| compound | space group | functional | mean free path of electrons at 300 K in r2SCAN [nm] |
|---|---|---|---|
| Y2AlGe2 | Immm | phonons alone in r²SCAN, at 300 K | 6.2 |